Relaxed structures from a DFT study of P substituting for Co at the coincidence interface of Si-terminated CoSi2(111) with bcc Ta(110)

They can include metastable forms and reference structures, such as a clean host or a free molecule. Learned potentials proposed many of the starting structures, and made any amorphous part.

A periodic cell (Co39PSi80Ta64), relaxed in r2SCAN with the first 46 atoms held:
184
Lattice="-7.5171 6.51 0 -11.2757 -6.51 0 -0.9638 0.3663 21.6601" pbc="T T T"
Co -14.222 -3.535 0.444
Co -8.584 -0.28 0.444
Si -12.315 -4.67 0.644
Si -6.677 -1.415 0.644
Si -8.768 -4.629 0.677
Si -3.13 -1.374 0.677
Si -12.531 1.862 0.696
Si -6.893 5.117 0.696
Si -10.67 -1.389 0.8
Si -14.338 -1.29 0.833
Si -5.032 1.866 0.8
Si -8.7 1.965 0.833
Ta -9.664 -2.753 18.799
Ta -4.026 0.502 18.799
Ta -12.078 1.443 18.819
Ta -6.44 4.698 18.819
Ta -12.563 -4.245 18.931
Ta -6.924 -0.99 18.931
Ta -17.401 0.978 18.903
Ta -14.606 2.638 18.903
Ta -11.763 4.233 18.903
Ta -8.968 5.893 18.903
Ta -15.198 -3.142 18.991
Ta -12.2 -1.425 18.959
Ta -14.822 -0.315 18.952
Ta -9.559 0.113 18.991
Ta -6.562 1.83 18.959
Ta -9.183 2.94 18.952
Si -11.538 -5.493 20.914
Si -13.61 -2.161 20.919
Si -5.9 -2.238 20.914
Si -7.972 1.094 20.919
Si -15.421 1.192 20.938
Si -9.783 4.447 20.938
Si -9.727 -1.806 21.067
Si -11.273 0.977 21.098
Si -4.089 1.449 21.067
Si -5.635 4.232 21.098
Co -11.519 -3.186 21.329
Co -5.881 0.069 21.329
Co -7.893 -3.146 21.434
Co -13.409 0.112 21.387
Co -2.255 0.109 21.434
Co -7.771 3.367 21.387
Co -17.198 -0.037 21.517
Co -11.56 3.218 21.517
Si -10.668 -3.491 2.174
Si -6.937 -3.499 2.16
Si -16.317 -0.272 2.216
Si -1.311 -0.253 2.156
Si -12.571 -0.237 2.228
Si -5.025 -0.246 2.176
Si -10.679 2.986 2.221
Si -6.931 3.009 2.227
Si -14.588 -3.451 2.567
Si -8.948 -0.184 2.569
Co -8.812 -4.578 2.928
Co -12.619 -4.525 2.861
Co -6.973 -1.268 2.863
Co -3.183 -1.332 2.949
Co -6.966 5.172 2.948
Co -12.598 1.925 2.952
Co -10.781 -1.36 3.068
Co -14.46 -1.28 3.114
Co -5.139 1.881 3.074
Co -8.819 1.982 3.13
Si -10.718 -5.662 3.619
Si -5.089 -2.416 3.693
Si -8.824 -2.423 3.753
Si -3.183 0.819 3.773
Si -14.458 0.877 3.809
Si -8.824 4.13 3.825
Si -5.12 4.124 3.844
Si -12.613 -2.398 3.895
Si -10.763 0.878 3.858
Si -6.976 0.852 3.906
Si -12.576 -4.579 5.192
Si -8.767 -4.577 5.225
Si -3.175 -1.373 5.245
Si -6.966 -1.33 5.206
Si -12.62 1.895 5.282
Si -6.959 5.141 5.264
Si -14.478 -1.329 5.397
Si -10.755 -1.298 5.351
Si -8.843 1.946 5.415
Si -5.089 1.929 5.351
Co -10.666 -5.684 5.853
Co -5.116 -2.458 5.97
Co -8.799 -2.358 6.044
Co -14.477 0.847 6.144
Co -3.108 0.857 6.093
Co -5.101 4.08 6.145
Co -10.75 0.857 6.169
Co -8.842 4.134 6.184
Co -12.601 -2.464 6.251
Co -6.952 0.787 6.257
Si -10.624 -3.55 6.52
Si -4.985 -0.303 6.525
Si -1.238 -0.203 6.71
Si -16.388 -0.224 6.841
Si -14.53 -3.51 6.925
Si -7.028 -3.506 6.857
Si -12.635 -0.226 6.946
Si -8.917 -0.231 6.932
Si -6.985 3.015 6.936
Si -10.78 3.05 6.88
Si -10.81 -5.66 8.134
Si -5.308 -2.468 8.219
Si -8.945 -2.34 8.309
Si -14.595 0.909 8.419
Si -10.851 0.89 8.441
Si -3.313 0.875 8.351
Si -8.904 4.145 8.427
Si -5.16 4.105 8.381
Si -12.927 -2.282 8.456
Si -7.309 0.939 8.473
Co -5.391 -0.168 8.635
Co -11.036 -3.473 8.655
Co -16.561 -0.082 9.2
Co -10.922 3.173 9.224
Co -7.068 3.029 9.32
Co -14.642 -3.497 9.41
Co -7.182 -3.468 9.376
Co -12.701 -0.223 9.364
Co -9.059 -0.185 9.444
Si -9.307 -4.349 9.684
Si -10.856 -1.57 9.717
Si -5.212 1.703 9.707
Si -12.687 1.96 9.838
Si -12.589 -4.345 9.919
Si -4.066 -1.274 9.882
Si -6.949 -1.195 9.857
Si -14.725 -1.148 9.876
P -1.754 -0.497 9.922
Si -9.063 2.131 9.86
Si -6.619 4.991 10.133
Ta -18.91 0.252 11.743
Ta -10.997 -3.431 11.793
Ta -8.366 -1.877 11.827
Ta -5.438 -0.135 11.841
Ta -13.264 3.523 11.82
Ta -13.617 -2.294 11.854
Ta -13.473 0.569 11.888
Ta -8.043 0.938 11.861
Ta -2.764 1.445 11.878
Ta -10.701 2.231 11.887
Ta -5.296 2.772 11.916
Ta -7.897 3.791 11.938
Ta -16.217 -0.973 12.037
Ta -10.901 -0.56 11.966
Ta -15.985 1.809 11.967
Ta -10.41 5.029 11.998
Ta -12.518 -4.282 14.197
Ta -9.696 -2.659 14.223
Ta -6.888 -1.022 14.211
Ta -4.071 0.607 14.235
Ta -17.469 0.991 14.211
Ta -6.663 1.823 14.236
Ta -14.619 2.649 14.237
Ta -11.842 4.247 14.248
Ta -8.984 5.906 14.245
Ta -15.082 -3.065 14.252
Ta -12.281 -1.451 14.251
Ta -14.848 -0.22 14.294
Ta -9.455 0.188 14.263
Ta -12.05 1.399 14.251
Ta -9.25 3.024 14.269
Ta -6.425 4.652 14.276
Ta -11.121 -3.496 16.525
Ta -5.489 -0.228 16.534
Ta -18.849 0.18 16.539
Ta -2.636 1.407 16.543
Ta -16.035 1.81 16.541
Ta -13.214 3.442 16.545
Ta -10.396 5.07 16.548
Ta -13.685 -2.269 16.603
Ta -8.274 -1.854 16.552
Ta -16.261 -1.043 16.576
Ta -10.867 -0.647 16.57
Ta -13.457 0.571 16.564
Ta -8.051 0.985 16.595
Ta -10.627 2.218 16.571
Ta -5.23 2.614 16.573
Ta -7.825 3.822 16.562

A periodic cell (Co39PSi80Ta64), relaxed in r2SCAN with the first 46 atoms held:
184
Lattice="-7.5171 6.51 0 -11.2757 -6.51 0 -0.9638 0.3663 21.6601" pbc="T T T"
Co -14.222 -3.535 0.444
Co -8.584 -0.28 0.444
Si -12.315 -4.67 0.644
Si -6.677 -1.415 0.644
Si -8.768 -4.629 0.677
Si -3.13 -1.374 0.677
Si -12.531 1.862 0.696
Si -6.893 5.117 0.696
Si -10.67 -1.389 0.8
Si -14.338 -1.29 0.833
Si -5.032 1.866 0.8
Si -8.7 1.965 0.833
Ta -9.664 -2.753 18.799
Ta -4.026 0.502 18.799
Ta -12.078 1.443 18.819
Ta -6.44 4.698 18.819
Ta -12.563 -4.245 18.931
Ta -6.924 -0.99 18.931
Ta -17.401 0.978 18.903
Ta -14.606 2.638 18.903
Ta -11.763 4.233 18.903
Ta -8.968 5.893 18.903
Ta -15.198 -3.142 18.991
Ta -12.2 -1.425 18.959
Ta -14.822 -0.315 18.952
Ta -9.559 0.113 18.991
Ta -6.562 1.83 18.959
Ta -9.183 2.94 18.952
Si -11.538 -5.493 20.914
Si -13.61 -2.161 20.919
Si -5.9 -2.238 20.914
Si -7.972 1.094 20.919
Si -15.421 1.192 20.938
Si -9.783 4.447 20.938
Si -9.727 -1.806 21.067
Si -11.273 0.977 21.098
Si -4.089 1.449 21.067
Si -5.635 4.232 21.098
Co -11.519 -3.186 21.329
Co -5.881 0.069 21.329
Co -7.893 -3.146 21.434
Co -13.409 0.112 21.387
Co -2.255 0.109 21.434
Co -7.771 3.367 21.387
Co -17.198 -0.037 21.517
Co -11.56 3.218 21.517
Si -10.676 -3.482 2.179
Si -6.954 -3.486 2.169
Si -16.332 -0.249 2.219
Si -12.585 -0.226 2.233
Si -5.042 -0.226 2.175
Si -1.317 -0.235 2.162
Si -10.698 2.997 2.216
Si -6.944 3.033 2.214
Si -14.596 -3.417 2.564
Si -8.962 -0.173 2.565
Co -8.834 -4.565 2.944
Co -12.625 -4.507 2.857
Co -3.205 -1.316 2.934
Co -6.986 -1.247 2.872
Co -12.615 1.94 2.96
Co -6.973 5.197 2.95
Co -14.48 -1.253 3.127
Co -10.789 -1.344 3.068
Co -5.153 1.919 3.06
Co -8.834 1.996 3.105
Si -10.737 -5.645 3.691
Si -5.105 -2.397 3.701
Si -3.195 0.845 3.733
Si -8.835 -2.407 3.765
Si -14.482 0.906 3.827
Si -8.849 4.159 3.793
Si -12.624 -2.375 3.887
Si -10.778 0.896 3.856
Si -6.985 0.884 3.894
Si -5.138 4.158 3.856
Si -12.612 -4.545 5.203
Si -6.983 -1.282 5.221
Si -3.213 -1.317 5.227
Si -8.822 -4.563 5.253
Si -12.64 1.928 5.292
Si -5.114 1.982 5.324
Si -7.003 5.209 5.253
Si -14.51 -1.281 5.406
Si -10.765 -1.272 5.352
Si -8.888 1.971 5.366
Co -10.757 -5.665 5.971
Co -5.138 -2.416 5.986
Co -3.182 0.918 6.011
Co -8.807 -2.332 6.056
Co -8.888 4.158 6.112
Co -12.624 -2.415 6.23
Co -14.506 0.889 6.16
Co -10.759 0.883 6.168
Co -5.15 4.133 6.192
Co -6.988 0.881 6.265
Si -5.024 -0.25 6.542
Si -10.652 -3.504 6.557
Si -1.365 -0.179 6.816
Si -7.045 3.083 6.786
Si -14.543 -3.456 6.909
Si -7.014 -3.459 6.883
Si -16.425 -0.156 6.872
Si -12.643 -0.191 6.94
Si -8.913 -0.193 6.93
Si -10.807 3.075 6.864
Si -10.876 -5.618 8.248
Si -3.219 0.935 8.239
Si -5.252 -2.392 8.279
Si -8.894 -2.288 8.33
Si -9.038 4.248 8.319
Si -10.819 0.93 8.437
Si -14.587 0.95 8.427
Si -5.13 4.247 8.418
Si -12.887 -2.283 8.461
Si -7.243 1.02 8.482
Co -10.959 -3.388 8.7
Co -5.36 -0.146 8.675
Co -10.855 3.222 9.249
Co -12.659 -0.183 9.327
Co -1.491 -0.192 9.321
Co -16.544 -0.089 9.258
Co -14.655 -3.407 9.431
Co -7.124 -3.443 9.389
Co -8.985 -0.061 9.479
Si -9.25 -4.328 9.676
Si -10.792 -1.479 9.711
Si -3.636 -1.045 9.688
Si -12.629 1.982 9.837
Si -7.078 5.236 9.788
Si -12.542 -4.429 9.852
Si -6.922 -1.173 9.869
Si -14.633 -1.086 9.878
Si -4.814 1.465 9.938
Si -8.972 2.218 9.87
P -6.622 2.936 9.94
Ta -10.963 -3.449 11.782
Ta -8.331 -1.926 11.83
Ta -18.845 0.224 11.81
Ta -2.648 1.332 11.84
Ta -13.217 3.455 11.843
Ta -13.601 -2.355 11.854
Ta -16.261 -1.081 11.895
Ta -5.359 -0.258 11.862
Ta -13.438 0.525 11.88
Ta -8.01 0.867 11.931
Ta -10.638 2.198 11.879
Ta -7.771 3.787 11.944
Ta -10.872 -0.576 11.995
Ta -15.96 1.717 11.951
Ta -5.193 2.628 12.048
Ta -10.318 4.983 11.952
Ta -12.474 -4.323 14.194
Ta -9.671 -2.698 14.214
Ta -12.268 -1.481 14.243
Ta -6.857 -1.083 14.218
Ta -4.018 0.551 14.237
Ta -17.428 0.959 14.213
Ta -12.025 1.373 14.241
Ta -14.598 2.601 14.24
Ta -11.789 4.214 14.23
Ta -8.943 5.86 14.233
Ta -15.032 -3.092 14.288
Ta -14.847 -0.26 14.252
Ta -9.427 0.151 14.275
Ta -6.631 1.758 14.295
Ta -9.209 2.994 14.275
Ta -6.373 4.619 14.263
Ta -11.104 -3.508 16.525
Ta -5.467 -0.257 16.54
Ta -18.829 0.166 16.536
Ta -16.02 1.789 16.54
Ta -13.197 3.419 16.538
Ta -10.373 5.048 16.542
Ta -13.668 -2.284 16.596
Ta -8.261 -1.879 16.551
Ta -16.243 -1.056 16.568
Ta -10.859 -0.66 16.571
Ta -13.449 0.552 16.552
Ta -8.043 0.965 16.605
Ta -2.614 1.385 16.55
Ta -10.614 2.2 16.571
Ta -5.212 2.595 16.583
Ta -7.807 3.804 16.562

A periodic cell (Co39PSi80Ta64), relaxed in r2SCAN with the first 46 atoms held:
184
Lattice="-7.5171 6.51 0 -11.2757 -6.51 0 -0.9638 0.3663 21.6601" pbc="T T T"
Co -14.222 -3.535 0.444
Co -8.584 -0.28 0.444
Si -12.315 -4.67 0.644
Si -6.677 -1.415 0.644
Si -8.768 -4.629 0.677
Si -3.13 -1.374 0.677
Si -12.531 1.862 0.696
Si -6.893 5.117 0.696
Si -10.67 -1.389 0.8
Si -14.338 -1.29 0.833
Si -5.032 1.866 0.8
Si -8.7 1.965 0.833
Ta -9.664 -2.753 18.799
Ta -4.026 0.502 18.799
Ta -12.078 1.443 18.819
Ta -6.44 4.698 18.819
Ta -12.563 -4.245 18.931
Ta -6.924 -0.99 18.931
Ta -17.401 0.978 18.903
Ta -14.606 2.638 18.903
Ta -11.763 4.233 18.903
Ta -8.968 5.893 18.903
Ta -15.198 -3.142 18.991
Ta -12.2 -1.425 18.959
Ta -14.822 -0.315 18.952
Ta -9.559 0.113 18.991
Ta -6.562 1.83 18.959
Ta -9.183 2.94 18.952
Si -11.538 -5.493 20.914
Si -13.61 -2.161 20.919
Si -5.9 -2.238 20.914
Si -7.972 1.094 20.919
Si -15.421 1.192 20.938
Si -9.783 4.447 20.938
Si -9.727 -1.806 21.067
Si -11.273 0.977 21.098
Si -4.089 1.449 21.067
Si -5.635 4.232 21.098
Co -11.519 -3.186 21.329
Co -5.881 0.069 21.329
Co -7.893 -3.146 21.434
Co -13.409 0.112 21.387
Co -2.255 0.109 21.434
Co -7.771 3.367 21.387
Co -17.198 -0.037 21.517
Co -11.56 3.218 21.517
Si -10.666 -3.502 2.173
Si -6.942 -3.507 2.167
Si -16.329 -0.272 2.222
Si -1.309 -0.251 2.165
Si -12.569 -0.237 2.227
Si -5.025 -0.246 2.181
Si -10.68 2.984 2.212
Si -6.928 3.017 2.22
Si -14.579 -3.438 2.568
Si -8.923 -0.2 2.57
Co -8.828 -4.592 2.942
Co -12.609 -4.528 2.862
Co -6.952 -1.288 2.892
Co -3.185 -1.339 2.951
Co -12.601 1.928 2.956
Co -6.974 5.176 2.966
Co -10.768 -1.367 3.055
Co -14.46 -1.269 3.113
Co -5.134 1.9 3.06
Co -8.808 1.978 3.105
Si -10.728 -5.67 3.705
Si -5.076 -2.425 3.734
Si -3.181 0.827 3.746
Si -8.815 -2.44 3.757
Si -14.472 0.887 3.816
Si -10.755 0.868 3.819
Si -8.829 4.125 3.831
Si -12.608 -2.398 3.875
Si -6.954 0.846 3.881
Si -5.126 4.139 3.853
Si -12.59 -4.572 5.204
Si -6.939 -1.345 5.237
Si -3.163 -1.335 5.242
Si -8.818 -4.611 5.252
Si -10.737 -1.335 5.326
Si -12.616 1.887 5.266
Si -5.103 1.965 5.338
Si -6.998 5.15 5.295
Si -14.495 -1.303 5.39
Si -8.819 1.923 5.368
Co -10.755 -5.713 5.992
Co -8.786 -2.391 6.042
Co -3.149 0.896 6.028
Co -5.067 -2.476 6.066
Co -10.73 0.814 6.107
Co -14.486 0.865 6.146
Co -12.603 -2.444 6.21
Co -6.94 0.799 6.223
Co -8.876 4.093 6.196
Co -5.116 4.122 6.164
Si -4.975 -0.274 6.538
Si -10.639 -3.547 6.564
Si -10.742 2.969 6.749
Si -6.991 -3.492 6.882
Si -14.537 -3.447 6.9
Si -8.872 -0.258 6.889
Si -16.405 -0.196 6.882
Si -12.634 -0.233 6.904
Si -1.358 -0.22 6.872
Si -6.978 3.025 6.933
Si -10.867 -5.669 8.285
Si -5.217 -2.406 8.326
Si -8.878 -2.339 8.314
Si -10.792 0.819 8.332
Si -3.227 1 8.252
Si -12.865 -2.296 8.444
Si -14.564 0.938 8.41
Si -7.234 0.944 8.438
Si -8.856 4.198 8.417
Si -5.182 4.168 8.439
Co -10.947 -3.438 8.707
Co -5.328 -0.169 8.665
Co -16.488 -0.065 9.24
Co -12.621 -0.165 9.3
Co -14.648 -3.396 9.417
Co -7.04 -3.443 9.398
Co -9.004 -0.173 9.393
Co -1.485 -0.191 9.403
Co -7.078 3.039 9.351
Si -9.21 -4.332 9.682
Si -10.802 -1.536 9.713
Si -5.184 1.747 9.711
Si -14.614 -1.091 9.849
Si -9.058 2.066 9.797
Si -12.552 -4.412 9.871
Si -6.924 -1.152 9.868
Si -3.673 -0.553 9.943
Si -12.569 1.985 9.855
P -10.789 3.672 9.888
Si -6.973 5.232 9.865
Ta -10.971 -3.429 11.789
Ta -13.612 -2.318 11.849
Ta -8.355 -1.865 11.829
Ta -18.878 0.258 11.84
Ta -8.015 0.967 11.848
Ta -2.702 1.391 11.844
Ta -16.283 -1.029 11.876
Ta -5.43 -0.157 11.871
Ta -13.449 0.55 11.877
Ta -10.655 2.258 11.925
Ta -13.3 3.5 11.905
Ta -7.83 3.847 11.901
Ta -10.872 -0.553 11.958
Ta -15.97 1.75 11.983
Ta -5.259 2.717 11.974
Ta -10.373 5.044 12.034
Ta -12.499 -4.28 14.199
Ta -9.689 -2.657 14.215
Ta -12.274 -1.451 14.239
Ta -6.894 -1.025 14.217
Ta -14.852 -0.238 14.244
Ta -4.059 0.611 14.239
Ta -17.445 0.987 14.224
Ta -6.656 1.815 14.246
Ta -6.399 4.652 14.247
Ta -15.068 -3.065 14.257
Ta -9.448 0.196 14.258
Ta -12.048 1.392 14.262
Ta -14.62 2.636 14.252
Ta -9.229 3.04 14.269
Ta -11.835 4.253 14.277
Ta -8.958 5.911 14.268
Ta -11.116 -3.486 16.528
Ta -5.486 -0.231 16.539
Ta -18.836 0.186 16.542
Ta -2.627 1.404 16.55
Ta -16.028 1.807 16.544
Ta -13.211 3.435 16.549
Ta -13.683 -2.271 16.591
Ta -8.273 -1.852 16.553
Ta -16.253 -1.042 16.564
Ta -10.868 -0.641 16.565
Ta -13.459 0.56 16.56
Ta -8.049 0.986 16.594
Ta -10.621 2.218 16.572
Ta -5.225 2.615 16.571
Ta -7.815 3.823 16.555
Ta -10.387 5.068 16.556

A periodic cell (Co39PSi80Ta64), relaxed in r2SCAN with the first 46 atoms held:
184
Lattice="-7.5171 6.51 0 -11.2757 -6.51 0 -0.9638 0.3663 21.6601" pbc="T T T"
Co -14.222 -3.535 0.444
Co -8.584 -0.28 0.444
Si -12.315 -4.67 0.644
Si -6.677 -1.415 0.644
Si -8.768 -4.629 0.677
Si -3.13 -1.374 0.677
Si -12.531 1.862 0.696
Si -6.893 5.117 0.696
Si -10.67 -1.389 0.8
Si -14.338 -1.29 0.833
Si -5.032 1.866 0.8
Si -8.7 1.965 0.833
Ta -9.664 -2.753 18.799
Ta -4.026 0.502 18.799
Ta -12.078 1.443 18.819
Ta -6.44 4.698 18.819
Ta -12.563 -4.245 18.931
Ta -6.924 -0.99 18.931
Ta -17.401 0.978 18.903
Ta -14.606 2.638 18.903
Ta -11.763 4.233 18.903
Ta -8.968 5.893 18.903
Ta -15.198 -3.142 18.991
Ta -12.2 -1.425 18.959
Ta -14.822 -0.315 18.952
Ta -9.559 0.113 18.991
Ta -6.562 1.83 18.959
Ta -9.183 2.94 18.952
Si -11.538 -5.493 20.914
Si -13.61 -2.161 20.919
Si -5.9 -2.238 20.914
Si -7.972 1.094 20.919
Si -15.421 1.192 20.938
Si -9.783 4.447 20.938
Si -9.727 -1.806 21.067
Si -11.273 0.977 21.098
Si -4.089 1.449 21.067
Si -5.635 4.232 21.098
Co -11.519 -3.186 21.329
Co -5.881 0.069 21.329
Co -7.893 -3.146 21.434
Co -13.409 0.112 21.387
Co -2.255 0.109 21.434
Co -7.771 3.367 21.387
Co -17.198 -0.037 21.517
Co -11.56 3.218 21.517
Si -10.686 -3.489 2.185
Si -6.959 -3.49 2.166
Si -16.336 -0.255 2.217
Si -12.584 -0.215 2.23
Si -5.043 -0.228 2.183
Si -1.324 -0.241 2.171
Si -10.711 3.013 2.216
Si -6.945 3.031 2.23
Si -14.589 -3.423 2.568
Si -8.961 -0.166 2.564
Co -8.842 -4.578 2.94
Co -12.631 -4.525 2.879
Co -6.991 -1.259 2.855
Co -3.21 -1.309 2.958
Co -12.62 1.955 2.966
Co -6.978 5.195 2.954
Co -10.792 -1.345 3.054
Co -14.47 -1.249 3.106
Co -5.141 1.915 3.063
Co -8.852 2.013 3.089
Si -10.741 -5.655 3.707
Si -8.842 -2.417 3.742
Si -5.111 -2.384 3.735
Si -3.213 0.84 3.799
Si -14.482 0.904 3.824
Si -10.782 0.9 3.846
Si -6.993 0.881 3.84
Si -8.853 4.164 3.815
Si -5.134 4.157 3.842
Si -12.625 -2.385 3.873
Si -12.639 -4.568 5.234
Si -8.839 -4.586 5.248
Si -6.997 -1.284 5.203
Si -10.777 -1.282 5.334
Si -3.221 -1.308 5.274
Si -12.641 1.952 5.294
Si -5.14 1.988 5.342
Si -6.997 5.192 5.275
Si -14.503 -1.274 5.381
Si -8.898 1.99 5.359
Co -10.767 -5.674 5.992
Co -8.818 -2.354 6.02
Co -5.151 -2.385 6.055
Co -10.775 0.876 6.149
Co -7.039 0.866 6.13
Co -3.223 0.896 6.136
Co -5.121 4.147 6.146
Co -8.881 4.159 6.135
Co -12.634 -2.416 6.191
Co -14.503 0.886 6.152
Si -10.668 -3.5 6.559
Si -5.125 -0.211 6.621
Si -10.764 3.058 6.848
Si -7.041 -3.473 6.854
Si -14.55 -3.43 6.903
Si -16.413 -0.176 6.874
Si -12.643 -0.205 6.931
Si -8.923 -0.222 6.864
Si -1.344 -0.21 6.858
Si -7.007 3.074 6.869
Si -10.831 -5.664 8.278
Si -5.218 -2.587 8.273
Si -8.889 -2.327 8.284
Si -7.282 0.99 8.321
Si -12.834 -2.311 8.431
Si -14.536 0.936 8.422
Si -10.785 0.896 8.419
Si -3.037 1.037 8.351
Si -8.896 4.179 8.392
Si -5.143 4.187 8.408
Co -10.912 -3.435 8.712
P -5.237 -0.218 8.957
Co -16.464 -0.073 9.249
Co -10.852 3.176 9.212
Co -12.621 -0.226 9.333
Co -6.997 3.018 9.255
Co -14.612 -3.451 9.415
Co -7.067 -3.418 9.36
Co -8.926 -0.166 9.374
Co -1.424 -0.192 9.38
Si -9.188 -4.336 9.678
Si -10.76 -1.518 9.704
Si -3.396 -1.165 9.715
Si -5.161 1.84 9.732
Si -6.953 5.193 9.834
Si -12.494 -4.416 9.894
Si -6.982 -1.215 9.945
Si -14.607 -1.127 9.856
Si -12.598 1.924 9.88
Si -8.992 2.132 9.861
Ta -10.946 -3.459 11.801
Ta -5.317 -0.212 11.806
Ta -18.834 0.213 11.83
Ta -2.656 1.333 11.842
Ta -13.216 3.472 11.846
Ta -13.59 -2.365 11.853
Ta -8.346 -1.932 11.883
Ta -16.26 -1.072 11.885
Ta -13.428 0.512 11.901
Ta -7.95 0.9 11.853
Ta -10.627 2.204 11.904
Ta -7.778 3.772 11.885
Ta -10.857 -0.576 11.975
Ta -15.948 1.715 11.972
Ta -5.214 2.653 12.025
Ta -10.305 4.975 12.039
Ta -12.477 -4.319 14.199
Ta -9.658 -2.686 14.225
Ta -12.258 -1.476 14.243
Ta -6.844 -1.065 14.21
Ta -4.021 0.563 14.226
Ta -17.421 0.96 14.227
Ta -14.586 2.606 14.246
Ta -11.793 4.206 14.248
Ta -6.374 4.619 14.249
Ta -15.039 -3.097 14.267
Ta -14.839 -0.265 14.26
Ta -9.412 0.161 14.263
Ta -12.015 1.365 14.255
Ta -6.626 1.771 14.258
Ta -9.195 2.995 14.262
Ta -8.934 5.873 14.253
Ta -11.105 -3.505 16.528
Ta -5.463 -0.251 16.534
Ta -18.825 0.167 16.539
Ta -2.614 1.384 16.549
Ta -16.015 1.792 16.547
Ta -13.192 3.42 16.544
Ta -10.373 5.048 16.549
Ta -13.67 -2.285 16.593
Ta -8.254 -1.869 16.55
Ta -16.242 -1.057 16.569
Ta -10.854 -0.658 16.571
Ta -13.445 0.55 16.556
Ta -8.034 0.969 16.596
Ta -10.604 2.197 16.57
Ta -5.211 2.596 16.572
Ta -7.802 3.805 16.557
